DFT results

ordered Sc0.4In0.2Al0.4N [No. 166], (0001) biaxial strain, ε = -1.2% by DFT (PBEsol) -> E(ε) − E(0) 5.173 meV per atom, average of the two in-plane principal stresses (tension taken as positive) -6.594 GPa
Y2Ir2In [No. 71], (100) biaxial strain, ε = +1.5% by PET-OMAD-S (machine-learned potential) -> E(ε) − E(0) 3.962 meV per atom, average of the two in-plane principal stresses (tension taken as positive) 2.015 GPa